DFT results

1. amorphous In-Zn mixed oxide with a molar In-to-Zn ratio of 2:1, In atom (bonded to 5 O; 3.55 Å from the defect) at interstitial H (charge -1; as H on metal; nearest metals In at 1.8 Å, In at 1.8 Å, In at 3.2 Å, In at 3.5 Å and In at 3.6 Å): HSE06 on r2SCAN geometries (remark: such values missed their lab check, which had only other elements; a learned potential made the glass; usually not the lowest form at this charge; includes a lasting rearrangement of the glass) indium-115 quadrupolar coupling C_Q 113 MHz